Task: estimate the PET-OMAD-S (machine-learned potential) result for orthorhombic GeS2 (010) in Fdd2, orthorhombic (film 9.4 angstroms in thickness).
Answer: surface formation energy 0.26 J m⁻²

Task: estimate the DFT (LDA) result for monoclinic Ba3Ga2Si4 (110) in C2/m, monoclinic (film 7.9 angstroms in thickness) (remark: doubtful: it includes the strain energy of another functional's geometry).
Answer: surface formation energy 0.84 J m⁻²

Task: estimate the DFT-r2SCAN result for monoclinic BiFeSc4 (001) in C2/c, monoclinic (film 7.7 angstroms in thickness).
Answer: surface formation energy 1.36 J m⁻²

Q: What does MS-B86bl give for orthorhombic MgO4Os (010) in Cmmm, orthorhombic (film 9.7 angstroms in thickness)?
A: The surface formation energy is 0.60 J m⁻².

Q: What does vdW-DF3-opt1 give for orthorhombic H4PtSr (001) in Immm, orthorhombic (film 14.0 angstroms in thickness)?
A: The surface formation energy is 0.38 J m⁻².

Q: What does r2SCAN+D3(BJ)-ATM give for cubic GeIrLa (001) in P2_13, cubic (film 6.5 angstroms in thickness)?
A: The surface formation energy is 1.46 J m⁻².

Q: What does N12 give for the (100) surface of SrCaTe4 in P4/nbm (10.3 Å film)?
A: The surface formation energy is 0.36 J m⁻².

Task: estimate the WC result for the (11-20) surface of CaHfN2 in R-3m (11.4 Å film) (remark: doubtful: it includes the strain energy of another functional's geometry).
Answer: surface formation energy 2.23 J m⁻²

Q: What does r2SCAN+D4 give for the (100) surface of LiSrBi in Pnma (4.0 Å film) (remark: doubtful: the cells may differ in a second way, such as a distortion that only some of them made, so their differences needn't come from the stated change)?
A: The surface formation energy is 0.60 J m⁻².

Task: estimate the r2SCAN+rVV10 result for cubic PoY (001) in Fm-3m, cubic (film 12.5 angstroms in thickness).
Answer: surface formation energy 0.21 J m⁻²

Task: estimate the HISS result for orthorhombic CuSr2 (010) in Pnma, orthorhombic (film 8.6 angstroms in thickness) (remark: doubtful: it includes the strain energy of another functional's geometry).
Answer: surface formation energy 0.50 J m⁻²

Q: What does DFT-PBEsol give for tetragonal Co3W (100) in I4/mmm, tetragonal (film 5.3 angstroms in thickness)?
A: The surface formation energy is 3.57 J m⁻².

Q: What does DFT-r2SCAN give for tetragonal InN3Sc2 (100) in P4/nmm, tetragonal (film 9.6 angstroms in thickness)?
A: The surface formation energy is 2.47 J m⁻².

Q: What does DFT-r2SCAN give for orthorhombic Al3Ni (001) in Pnma, orthorhombic (film 7.2 angstroms in thickness)?
A: The surface formation energy is 1.30 J m⁻².

Q: What does DFT-PBEsol give for tetragonal Ag2Pd5Zr (100) in I4/mmm, tetragonal (film 10.1 angstroms in thickness)?
A: The surface formation energy is 1.75 J m⁻².

Task: estimate the DFT-r2SCAN result for tetragonal HfInPd2 (110) in P4/mmm, tetragonal (film 9.5 angstroms in thickness).
Answer: surface formation energy 1.17 J m⁻²

Q: What does HSE12s give for trigonal Cl6CsSnY (11-20) in P312, trigonal (film 7.2 angstroms in thickness) (remark: doubtful: it includes the strain energy of another functional's geometry)?
A: The surface formation energy is 0.13 J m⁻².

Q: What does DFT-PBEsol give for trigonal C3TaVW (11-20) in P3m1, trigonal (film 9.2 angstroms in thickness)?
A: The surface formation energy is 3.04 J m⁻².

Task: estimate the PET-OMat-S (machine-learned potential) result for cubic Au2MgMn (110) in Fm-3m, cubic (film 4.5 angstroms in thickness).
Answer: surface formation energy 0.88 J m⁻²

Q: What does AM05 give for delafossite AgAlO2 (10-10) in R-3m, rhombohedral (film 5.8 angstroms in thickness) (remark: doubtful: it includes the strain energy of another functional's geometry)?
A: The surface formation energy is 2.49 J m⁻².

Task: estimate the DFT (LDA) result for tetragonal Co3Cu (110) in P4/mmm, tetragonal (film 8.7 angstroms in thickness) (remark: doubtful: it includes the strain energy of another functional's geometry).
Answer: surface formation energy 2.79 J m⁻²

Task: estimate the SevenNet-0 (machine-learned potential) result for orthorhombic CoPS (100) in Pca2_1, orthorhombic (film 10.7 angstroms in thickness).
Answer: surface formation energy 0.61 J m⁻²

Task: estimate the DFT-HSE06 result for tetragonal Mn2Si2Y (100) in I4/mmm, tetragonal (film 3.8 angstroms in thickness) (remark: doubtful: it includes the strain energy of another functional's geometry).
Answer: surface formation energy 1.63 J m⁻²

Q: What does DFT-PBEsol give for orthorhombic MnN3Zn2 (100) in Cmc2_1, orthorhombic (film 4.7 angstroms in thickness) (remark: not the ground state)?
A: The surface formation energy is 1.20 J m⁻².